Relaxed structures from a DFT study of Mg on Si's site next to interstitial H in SiC (P63mc)

They can include metastable forms and reference structures, such as a clean host or a free molecule. Learned potentials proposed many of the starting structures, and made any amorphous part.

A periodic cell (C200HMgSi199, net moment 1 μB), relaxed in DD-r2SCAN (15.1% exact exchange):
401
Lattice="15.3472 0 0 -7.6736 13.2911 0 0 0 20.0951" pbc="T T T"
Si 3.067 0 -0.001
Si 6.138 0 0.002
Si 9.208 0.001 -0.001
Si 1.532 2.659 0
Si 4.603 2.659 0.003
Si 7.673 2.659 0.002
Si 10.743 2.658 0
Si -3.069 5.317 0
Si -0.001 5.317 0
Si 3.067 5.318 0.003
Si 6.138 5.318 0.004
Si 9.208 5.317 0.002
Si -4.604 7.976 0
Si -1.535 7.975 0
Si 1.534 7.975 0
Si 4.603 7.976 0
Si 7.673 7.976 -0.001
Si -6.14 10.633 -0.001
Si -3.07 10.632 0
Si 0 10.632 -0.001
C 0 0 1.881
C 3.068 -0.001 1.88
C 6.139 0 1.885
C 9.21 0 1.883
C -1.533 2.659 1.88
C 1.534 2.658 1.882
C 4.605 2.658 1.886
C 7.674 2.658 1.885
C 10.744 2.657 1.883
C -3.068 5.316 1.883
C 0.001 5.316 1.884
C 3.069 5.317 1.885
C 6.14 5.316 1.887
C 9.208 5.316 1.886
C -4.603 7.975 1.882
C -1.534 7.974 1.883
C 1.535 7.974 1.884
C 4.604 7.975 1.883
C 7.674 7.976 1.881
C -6.139 10.632 1.882
C -3.07 10.631 1.882
C 0.001 10.631 1.882
C 3.07 10.631 1.88
C 6.139 10.632 1.881
C 4.607 13.29 1.877
Si 0.001 1.771 2.51
Si 3.068 1.771 2.509
Si 6.141 1.774 2.514
Si 9.208 1.773 2.512
Si 12.282 1.77 2.505
Si -1.534 4.43 2.512
Si 1.535 4.43 2.513
Si 4.603 4.431 2.513
Si 7.674 4.428 2.516
Si 10.746 4.431 2.51
Si -3.069 7.088 2.512
Si 0.001 7.088 2.513
Si 3.07 7.088 2.513
Si 6.14 7.09 2.51
Si 9.209 7.091 2.508
Si -4.605 9.746 2.51
Si -1.534 9.746 2.511
Si 1.536 9.746 2.511
Si 4.606 9.746 2.51
Si 7.674 9.747 2.51
Si -6.14 12.404 2.51
Si -3.072 12.403 2.506
Si 0.001 12.403 2.507
Si 3.074 12.403 2.504
Si 6.14 12.404 2.508
C 0.003 1.77 4.398
C 3.067 1.768 4.395
C 6.143 1.773 4.407
C 9.21 1.772 4.404
C 12.287 1.767 4.39
C -1.532 4.429 4.401
C 1.536 4.429 4.403
C 4.605 4.429 4.4
C 7.676 4.426 4.41
C 10.747 4.43 4.397
C -3.068 7.088 4.402
C 0.002 7.088 4.403
C 3.071 7.087 4.403
C 6.141 7.091 4.397
C 9.21 7.093 4.394
C -4.604 9.746 4.399
C -1.534 9.746 4.401
C 1.537 9.746 4.401
C 4.607 9.745 4.399
C 7.675 9.746 4.4
C -6.139 12.403 4.399
C -3.075 12.401 4.392
C 0.002 12.402 4.395
C 3.079 12.4 4.391
C 6.143 12.402 4.398
Si -1.53 2.656 5.019
Si 1.536 2.656 5.021
Si 4.598 2.655 5.015
Si 7.678 2.657 5.043
Si 10.757 2.654 5.008
Si -3.067 5.315 5.024
Si 0.002 5.315 5.024
Si 3.071 5.315 5.026
Si 6.139 5.32 5.018
Si 9.213 5.324 5.012
Si -4.603 7.975 5.021
Si -1.534 7.973 5.023
Si 1.537 7.973 5.023
Si 4.607 7.973 5.022
Si 7.675 7.975 5.021
Si -6.138 10.631 5.021
Si -3.071 10.631 5.019
Si 0.001 10.631 5.019
Si 3.075 10.63 5.017
Si 6.142 10.631 5.021
Si -7.672 13.289 5.02
Si -4.606 13.289 5.019
Si -1.542 13.285 5.002
Si 1.546 13.284 5
Si 4.611 13.289 5.016
C 4.589 2.649 6.888
C 10.773 2.648 6.878
C -1.524 2.655 6.901
C 1.534 2.655 6.904
C -3.066 5.316 6.908
C 0.003 5.316 6.908
C 3.072 5.314 6.911
C 6.139 5.328 6.891
C 9.216 5.335 6.882
C -4.601 7.978 6.904
C -1.533 7.975 6.907
C 1.537 7.974 6.907
C 4.607 7.975 6.905
C 7.676 7.974 6.905
C -6.138 10.631 6.906
C -3.072 10.629 6.903
C 0.001 10.631 6.906
C 3.077 10.627 6.901
C 6.142 10.63 6.905
C -7.671 13.288 6.904
C -4.606 13.287 6.904
C -1.553 13.274 6.879
C 1.558 13.273 6.877
C 4.612 13.287 6.901
C 7.683 2.657 6.965
Si 7.676 0.818 7.465
Si 1.534 0.885 7.535
Si 4.599 0.886 7.527
Si 10.754 0.886 7.521
Si 13.819 0.885 7.533
Si 0.005 3.542 7.536
Si 3.064 3.54 7.541
Si 12.296 3.542 7.536
Si 6.085 3.569 7.537
Si 9.287 3.58 7.519
Si -1.531 6.202 7.537
Si 1.537 6.201 7.538
Si 4.606 6.206 7.541
Si 7.677 6.199 7.533
Si 10.748 6.21 7.54
Si -3.069 8.86 7.534
Si 0.002 8.858 7.535
Si 3.074 8.858 7.534
Si 6.142 8.859 7.535
Si 9.21 8.859 7.536
Si -4.606 11.517 7.534
Si -1.54 11.509 7.529
Si 1.545 11.506 7.525
Si 4.61 11.516 7.532
Si 7.676 11.517 7.534
C 7.675 0.568 9.319
C 9.434 3.658 9.338
C 1.532 0.885 9.426
C 4.597 0.887 9.422
C 10.753 0.889 9.415
C 13.82 0.885 9.424
C 0.007 3.545 9.425
C 3.036 3.54 9.432
C 12.333 3.543 9.425
C 5.975 3.624 9.367
C -1.528 6.207 9.426
C 1.535 6.205 9.427
C 4.595 6.226 9.431
C 7.677 6.197 9.423
C 10.762 6.236 9.43
C -3.065 8.865 9.425
C 0.002 8.86 9.426
C 3.07 8.861 9.424
C 6.142 8.861 9.426
C 9.209 8.863 9.427
C -4.608 11.518 9.426
C -1.547 11.495 9.424
C 1.552 11.489 9.418
C 4.611 11.518 9.424
C 7.675 11.518 9.425
Mg 7.742 2.619 9.534
Si 3.062 0 10.047
Si 12.288 0.001 10.042
Si -1.513 2.659 10.047
Si 1.525 2.658 10.049
Si 4.586 2.676 10.04
Si 10.784 2.683 10.028
Si -3.062 5.319 10.042
Si 0.003 5.317 10.046
Si 3.07 5.316 10.046
Si 6.128 5.313 10.039
Si 9.23 5.321 10.039
Si -4.599 7.987 10.05
Si -1.533 7.975 10.047
Si 1.537 7.974 10.047
Si 4.604 7.981 10.049
Si 7.675 7.968 10.045
Si 0.001 10.627 10.047
Si 3.087 10.622 10.049
Si 6.144 10.631 10.046
Si 9.205 10.631 10.047
Si -7.672 13.288 10.047
Si -3.083 10.625 10.052
Si -1.578 13.266 10.064
Si 1.582 13.256 10.053
H 7.205 2.926 11.158
C -0.002 0 11.932
C 3.066 0.001 11.934
C 6.131 0.005 11.944
C 9.207 0.003 11.927
C 12.278 0.002 11.928
C -1.532 2.658 11.933
C 1.528 2.658 11.935
C 4.598 2.657 11.941
C 10.745 2.664 11.921
C -3.069 5.318 11.93
C 0 5.318 11.932
C 3.069 5.317 11.934
C 6.139 5.318 11.94
C 9.205 5.317 11.937
C -4.604 7.98 11.935
C -1.535 7.977 11.931
C 1.534 7.977 11.932
C 4.602 7.98 11.934
C 7.673 7.975 11.933
C -6.141 10.634 11.933
C -3.073 10.633 11.935
C -0.001 10.637 11.93
C 3.07 10.636 11.933
C 6.138 10.634 11.932
C 7.628 2.678 12.116
Si 9.217 1.777 12.544
Si -0.003 1.772 12.564
Si 3.061 1.775 12.564
Si 6.091 1.757 12.636
Si 12.277 1.776 12.557
Si -1.535 4.431 12.559
Si 1.534 4.431 12.561
Si 4.603 4.431 12.567
Si 10.741 4.435 12.559
Si 7.671 4.478 12.629
Si -3.07 7.09 12.559
Si 0 7.09 12.559
Si 3.069 7.089 12.56
Si 6.135 7.091 12.561
Si 9.209 7.091 12.561
Si -4.608 9.747 12.565
Si -1.537 9.748 12.56
Si 1.535 9.748 12.56
Si 4.605 9.749 12.563
Si 7.672 9.746 12.56
Si -6.143 12.405 12.561
Si -3.079 12.402 12.568
Si -0.004 12.407 12.562
Si 3.073 12.407 12.562
Si 6.138 12.406 12.559
C 9.199 1.779 14.441
C 12.273 1.775 14.448
C -0.001 7.09 14.45
C 1.532 9.75 14.45
C 3.065 12.41 14.45
C 6.135 12.407 14.45
C -0.004 1.773 14.454
C 3.062 1.773 14.456
C 6.116 1.763 14.501
C -1.537 4.432 14.45
C 1.533 4.432 14.452
C 4.603 4.431 14.461
C 10.739 4.435 14.453
C 7.671 4.454 14.497
C -3.071 7.091 14.451
C 3.067 7.091 14.452
C 6.135 7.094 14.454
C 9.208 7.093 14.454
C -4.607 9.749 14.454
C -1.537 9.749 14.451
C 7.671 9.749 14.451
C 4.601 9.751 14.452
C -6.142 12.406 14.452
C -3.075 12.404 14.457
C -0.005 12.409 14.452
Si 3.064 0.001 15.075
Si 9.203 0.006 15.07
Si 12.275 0.004 15.07
Si 15.344 0.001 15.072
Si 1.529 2.66 15.074
Si 4.588 2.661 15.093
Si 7.665 2.664 15.084
Si 10.738 2.663 15.069
Si 13.808 2.66 15.071
Si -3.071 5.318 15.072
Si -0.002 5.318 15.071
Si 3.066 5.319 15.075
Si 6.13 5.328 15.091
Si 9.212 5.327 15.09
Si -4.605 7.977 15.073
Si -1.536 7.976 15.071
Si 1.533 7.976 15.071
Si 4.601 7.978 15.073
Si 7.671 7.978 15.073
Si -3.072 10.632 15.075
Si -0.002 10.634 15.072
Si 3.066 10.636 15.071
Si 6.137 10.635 15.072
Si 9.205 10.634 15.073
Si -1.543 13.284 15.093
C 3.067 0.001 16.959
C 9.205 0.004 16.954
C 12.275 0.002 16.954
C 15.345 0.001 16.956
C 1.531 2.66 16.958
C 4.596 2.662 16.971
C 7.671 2.66 16.964
C 10.739 2.66 16.954
C 13.809 2.66 16.955
C -3.071 5.318 16.956
C -0.002 5.318 16.955
C 3.066 5.319 16.959
C 6.133 5.321 16.97
C 9.211 5.321 16.968
C -4.605 7.976 16.957
C -1.536 7.976 16.955
C 1.533 7.976 16.955
C 4.601 7.977 16.957
C 7.672 7.976 16.958
C -6.141 10.634 16.956
C -3.071 10.633 16.958
C -0.002 10.634 16.956
C 3.067 10.635 16.955
C 6.137 10.634 16.955
C -1.538 13.287 16.969
Si 1.532 0.888 17.585
Si 4.6 0.887 17.591
Si 7.671 0.887 17.589
Si 10.741 0.888 17.583
Si 13.811 0.888 17.582
Si -0.003 3.546 17.584
Si 3.063 3.548 17.592
Si 6.135 3.547 17.592
Si 9.207 3.547 17.589
Si 12.275 3.546 17.583
Si -1.536 6.204 17.584
Si 1.532 6.205 17.585
Si 4.599 6.206 17.591
Si 7.672 6.206 17.59
Si 10.744 6.205 17.59
Si -3.07 8.861 17.585
Si -0.001 8.862 17.584
Si 3.067 8.863 17.584
Si 6.137 8.862 17.584
Si 9.207 8.862 17.585
Si -4.606 11.519 17.585
Si -1.537 11.516 17.591
Si 1.533 11.521 17.583
Si 4.603 11.52 17.582
Si 7.672 11.52 17.584
C 1.533 0.887 19.474
C 4.602 0.886 19.478
C 7.673 0.887 19.477
C 10.742 0.887 19.472
C 13.812 0.887 19.471
C -0.001 3.546 19.473
C 3.067 3.546 19.479
C 6.138 3.545 19.48
C 9.208 3.545 19.477
C 12.276 3.545 19.473
C -1.535 6.203 19.474
C 1.533 6.204 19.475
C 4.602 6.204 19.479
C 7.673 6.204 19.478
C 10.744 6.204 19.478
C -3.069 8.861 19.474
C -0.001 8.861 19.473
C 3.068 8.861 19.473
C 6.138 8.861 19.473
C 9.208 8.861 19.474
C -4.605 11.519 19.474
C -1.535 11.518 19.478
C 1.534 11.52 19.473
C 4.603 11.519 19.471
C 7.673 11.519 19.473
Si -0.001 0 20.093
Si 12.278 0 20.09
Si -1.535 2.659 20.092
Si 3.069 10.633 20.092
Si 6.138 10.633 20.093

A periodic cell (C200HMgSi199, charge -1), relaxed in DD-r2SCAN (15.1% exact exchange):
401
Lattice="15.3472 0 0 -7.6736 13.2911 0 0 0 20.0951" pbc="T T T"
Si 0 0.001 -0.002
Si 6.138 0.001 0
Si 9.208 0 0.003
Si 12.279 0 0
Si -1.533 2.659 0.001
Si 4.604 2.658 0
Si 7.673 2.659 0.003
Si 10.743 2.659 0.004
Si -3.068 5.318 0.004
Si 0 5.317 0.001
Si 3.068 5.317 0.001
Si 6.139 5.317 0.003
Si 9.208 5.318 0.004
Si -4.603 7.976 0.001
Si -1.535 7.975 0.001
Si 1.534 7.975 0
Si 4.603 7.976 0
Si 7.674 7.977 0
Si -6.139 10.634 -0.002
Si -0.001 10.633 0.001
Si 3.069 10.632 0.001
Si 6.139 10.633 -0.001
C -0.001 0 1.881
C 3.067 -0.001 1.877
C 6.137 0 1.883
C 9.207 0 1.885
C 12.278 -0.001 1.88
C -1.535 2.659 1.882
C 1.532 2.659 1.88
C 4.603 2.657 1.883
C 7.672 2.658 1.884
C 10.741 2.658 1.886
C -3.07 5.317 1.885
C -0.002 5.316 1.884
C 3.067 5.317 1.882
C 6.138 5.317 1.885
C 9.206 5.316 1.886
C -4.605 7.975 1.882
C -1.536 7.974 1.884
C 1.533 7.974 1.884
C 4.602 7.976 1.882
C 7.673 7.976 1.88
C -6.14 10.633 1.881
C -3.071 10.632 1.88
C -0.002 10.632 1.882
C 3.068 10.632 1.882
C 6.138 10.633 1.882
Si -0.002 1.772 2.511
Si 3.065 1.77 2.508
Si 6.139 1.773 2.516
Si 9.204 1.773 2.519
Si 12.277 1.771 2.512
Si -1.536 4.43 2.515
Si 1.533 4.43 2.513
Si 4.601 4.431 2.512
Si 7.672 4.427 2.519
Si 10.742 4.431 2.515
Si -3.071 7.088 2.515
Si -0.002 7.088 2.514
Si 3.068 7.088 2.513
Si 6.138 7.091 2.51
Si 9.207 7.09 2.512
Si -4.606 9.747 2.511
Si -1.536 9.747 2.513
Si 1.533 9.747 2.513
Si 4.603 9.747 2.512
Si 7.672 9.747 2.512
Si -6.141 12.405 2.51
Si -3.074 12.404 2.508
Si -0.002 12.404 2.512
Si 3.07 12.404 2.51
Si 6.138 12.405 2.512
C -0.004 1.771 4.399
C 3.06 1.768 4.391
C 6.136 1.771 4.404
C 9.202 1.772 4.407
C 12.278 1.769 4.396
C -1.538 4.43 4.403
C 1.532 4.43 4.402
C 4.6 4.43 4.396
C 7.67 4.426 4.407
C 10.741 4.43 4.401
C -3.072 7.088 4.403
C -0.002 7.088 4.403
C 3.067 7.088 4.402
C 6.137 7.094 4.393
C 9.205 7.091 4.396
C -4.608 9.745 4.399
C -1.537 9.746 4.402
C 1.533 9.746 4.402
C 4.603 9.747 4.399
C 7.671 9.747 4.399
C -6.144 12.403 4.398
C -3.078 12.4 4.391
C -0.003 12.402 4.397
C 3.072 12.401 4.393
C 6.138 12.404 4.399
Si 15.344 -0.001 5.022
Si 1.53 2.656 5.022
Si 4.593 2.654 5.014
Si 10.744 2.655 5.021
Si 13.809 2.656 5.024
Si -0.003 5.315 5.026
Si 3.068 5.315 5.026
Si 6.135 5.323 5.015
Si 9.205 5.32 5.021
Si 12.273 5.314 5.029
Si -1.538 7.974 5.026
Si 1.533 7.974 5.026
Si 4.603 7.976 5.023
Si 7.671 7.975 5.022
Si 10.739 7.974 5.024
Si -3.075 10.631 5.022
Si -0.002 10.633 5.027
Si 3.069 10.632 5.023
Si 6.137 10.632 5.023
Si 9.205 10.632 5.022
Si -4.609 13.289 5.02
Si -1.545 13.285 5.014
Si 1.538 13.286 5.015
Si 4.603 13.289 5.023
Si 7.668 2.656 5.057
C 4.578 2.65 6.879
C 1.524 2.655 6.902
C 10.752 2.651 6.89
C 13.81 2.655 6.905
C -0.004 5.315 6.908
C 3.066 5.316 6.909
C 6.131 5.337 6.881
C 9.206 5.329 6.89
C 12.273 5.314 6.912
C -1.538 7.973 6.908
C 1.532 7.974 6.908
C 4.601 7.979 6.904
C 7.67 7.977 6.905
C 10.739 7.975 6.905
C -3.078 10.627 6.902
C -0.002 10.631 6.909
C 3.07 10.629 6.904
C 6.137 10.632 6.906
C 9.204 10.632 6.905
C -4.612 13.287 6.901
C -1.556 13.274 6.879
C 1.548 13.275 6.881
C 4.604 13.288 6.905
C 7.67 13.289 6.905
C 7.663 2.653 6.955
Si 7.669 0.815 7.525
Si 1.53 0.885 7.534
Si 4.601 0.885 7.526
Si 10.738 0.885 7.532
Si 13.809 0.884 7.536
Si -0.006 3.541 7.537
Si 3.057 3.54 7.538
Si 12.276 3.539 7.543
Si 6.074 3.578 7.525
Si 9.245 3.566 7.544
Si -1.54 6.2 7.539
Si 1.532 6.201 7.538
Si 4.601 6.209 7.542
Si 7.669 6.2 7.532
Si 10.737 6.205 7.543
Si -3.076 8.859 7.537
Si -0.003 8.86 7.538
Si 3.069 8.861 7.537
Si 6.136 8.861 7.536
Si 9.204 8.86 7.536
Si -4.608 11.517 7.534
Si -1.545 11.511 7.538
Si 1.538 11.514 7.542
Si 4.602 11.518 7.536
Si 7.671 11.518 7.535
C 7.67 0.631 9.336
C 5.916 3.669 9.336
C 1.528 0.883 9.424
C 4.601 0.885 9.415
C 10.74 0.883 9.422
C 13.812 0.883 9.427
C -0.008 3.543 9.426
C 3.016 3.541 9.425
C 12.306 3.538 9.433
C 9.365 3.636 9.369
C -1.537 6.202 9.428
C 1.528 6.204 9.427
C 4.584 6.242 9.432
C 7.669 6.202 9.422
C 10.751 6.231 9.433
C -3.075 8.855 9.426
C -0.003 8.855 9.427
C 3.067 8.86 9.426
C 6.137 8.864 9.427
C 9.205 8.863 9.426
C -4.61 11.516 9.424
C -1.565 11.476 9.426
C 1.558 11.483 9.432
C 4.606 11.517 9.427
C 7.671 11.518 9.425
Mg 7.598 2.616 9.584
Si 3.072 0.002 10.038
Si 12.271 0.002 10.043
Si -1.53 2.657 10.047
Si 1.515 2.657 10.045
Si 4.576 2.68 10.018
Si 10.745 2.672 10.033
Si -0.004 5.315 10.045
Si 3.065 5.317 10.04
Si 6.113 5.32 10.031
Si 9.221 5.312 10.033
Si 12.273 5.314 10.044
Si -4.603 7.98 10.047
Si -1.539 7.973 10.045
Si 1.533 7.974 10.044
Si 4.596 7.986 10.047
Si 7.671 7.969 10.043
Si -3.081 10.617 10.045
Si -0.002 10.63 10.04
Si 3.075 10.621 10.047
Si 6.139 10.633 10.046
Si 9.205 10.633 10.045
Si -1.53 13.257 10.018
Si 1.524 13.268 10.031
Si 7.671 13.289 10.045
H 8.168 2.944 11.177
C 0.001 0 11.932
C 3.071 0.002 11.927
C 6.143 -0.001 11.918
C 9.212 0.002 11.937
C 12.279 0 11.933
C -1.53 2.657 11.935
C 1.533 2.657 11.933
C 4.605 2.663 11.918
C 10.746 2.656 11.94
C -0.001 5.316 11.932
C 3.07 5.317 11.93
C 6.142 5.32 11.937
C 9.208 5.321 11.94
C 12.276 5.316 11.934
C -4.603 7.981 11.935
C -1.536 7.975 11.932
C 1.535 7.975 11.931
C 4.603 7.98 11.935
C 7.674 7.976 11.933
C -6.139 10.635 11.932
C -3.072 10.633 11.933
C 0 10.634 11.93
C 3.073 10.63 11.935
C 6.14 10.634 11.933
C 7.723 2.687 12.125
Si 6.137 1.772 12.532
Si 9.253 1.75 12.63
Si 0.002 1.772 12.561
Si 3.075 1.775 12.551
Si 12.282 1.774 12.559
Si -1.536 4.43 12.558
Si 1.536 4.43 12.556
Si 4.609 4.433 12.555
Si 10.74 4.429 12.564
Si 7.676 4.481 12.63
Si -3.071 7.089 12.558
Si 0 7.089 12.557
Si 3.07 7.089 12.557
Si 6.137 7.091 12.558
Si 9.212 7.092 12.559
Si -4.604 9.75 12.561
Si -1.534 9.749 12.556
Si 1.535 9.748 12.557
Si 4.605 9.748 12.563
Si 7.674 9.748 12.558
Si -6.136 12.407 12.556
Si -3.065 12.409 12.551
Si 0.004 12.409 12.555
Si 3.07 12.403 12.558
Si 6.139 12.406 12.558
C 3.075 1.775 14.446
C 6.149 1.779 14.437
C 1.536 4.432 14.449
C 0.001 7.09 14.449
C -1.533 9.748 14.449
C -6.136 12.408 14.449
C -3.065 12.409 14.446
C 0.004 1.773 14.453
C 9.231 1.762 14.501
C 12.284 1.773 14.455
C -1.533 4.431 14.452
C 4.608 4.434 14.452
C 10.743 4.431 14.461
C 7.675 4.457 14.501
C -3.068 7.09 14.452
C 3.07 7.09 14.45
C 6.139 7.094 14.454
C 9.212 7.095 14.455
C 1.536 9.748 14.45
C 4.606 9.749 14.454
C 7.675 9.75 14.451
C -4.602 9.751 14.453
C 0.005 12.407 14.452
C 3.074 12.403 14.454
C 6.142 12.406 14.451
Si 0.003 0.001 15.069
Si 3.074 0.003 15.066
Si 6.145 0.006 15.064
Si 12.281 0.001 15.072
Si -1.53 2.659 15.071
Si 1.54 2.659 15.068
Si 4.611 2.661 15.064
Si 7.682 2.664 15.079
Si 10.757 2.66 15.09
Si -3.068 5.318 15.073
Si 0.002 5.318 15.069
Si 3.071 5.318 15.069
Si 6.134 5.328 15.089
Si 9.216 5.328 15.09
Si -4.602 7.979 15.071
Si -1.534 7.976 15.069
Si 1.536 7.976 15.069
Si 4.605 7.977 15.071
Si 7.675 7.978 15.072
Si -6.137 10.636 15.069
Si -3.066 10.637 15.068
Si 0.002 10.635 15.069
Si 3.071 10.633 15.071
Si 6.141 10.635 15.071
Si 1.542 13.282 15.089
C 0.002 0.001 16.955
C 3.072 0.002 16.952
C 6.142 0.003 16.953
C 12.279 0.001 16.957
C -1.532 2.66 16.957
C 1.538 2.66 16.954
C 4.608 2.66 16.953
C 7.676 2.66 16.963
C 10.75 2.662 16.97
C -3.067 5.319 16.959
C 0.001 5.318 16.955
C 3.07 5.318 16.956
C 6.135 5.322 16.969
C 9.214 5.322 16.97
C -4.602 7.977 16.957
C -1.533 7.976 16.955
C 1.535 7.976 16.955
C 4.604 7.976 16.957
C 7.675 7.977 16.957
C -6.138 10.635 16.955
C -3.067 10.636 16.954
C 0.001 10.634 16.956
C 3.07 10.633 16.957
C 6.14 10.634 16.956
C 1.537 13.286 16.969
Si 1.537 0.888 17.581
Si 4.607 0.888 17.581
Si 7.675 0.887 17.588
Si 10.746 0.886 17.59
Si 13.814 0.888 17.583
Si 0.003 3.546 17.583
Si 3.072 3.545 17.581
Si 6.14 3.546 17.587
Si 9.212 3.547 17.591
Si 12.283 3.547 17.591
Si -1.533 6.204 17.584
Si 1.535 6.204 17.583
Si 4.602 6.205 17.59
Si 7.675 6.206 17.59
Si 10.748 6.206 17.591
Si -3.067 8.863 17.583
Si 0.001 8.862 17.583
Si 3.069 8.861 17.584
Si 6.139 8.862 17.584
Si 9.21 8.863 17.583
Si -4.603 11.521 17.581
Si -1.533 11.522 17.582
Si 1.536 11.517 17.59
Si 4.605 11.519 17.584
Si 7.675 11.52 17.583
C 1.535 0.887 19.471
C 4.604 0.887 19.471
C 7.674 0.887 19.476
C 10.744 0.886 19.478
C 13.813 0.887 19.473
C 0.001 3.546 19.473
C 3.07 3.545 19.472
C 6.139 3.545 19.476
C 9.209 3.545 19.479
C 12.279 3.546 19.479
C -1.534 6.204 19.475
C 1.534 6.203 19.473
C 4.602 6.204 19.478
C 7.674 6.204 19.478
C 10.745 6.204 19.479
C -3.068 8.862 19.473
C 0 8.861 19.473
C 3.068 8.861 19.473
C 6.138 8.861 19.473
C 9.209 8.862 19.473
C -4.604 11.519 19.471
C -1.534 11.52 19.472
C 1.535 11.518 19.478
C 4.604 11.519 19.474
C 7.674 11.52 19.473
Si 3.069 0.001 20.091
Si 1.535 2.659 20.093
Si -3.069 10.633 20.093
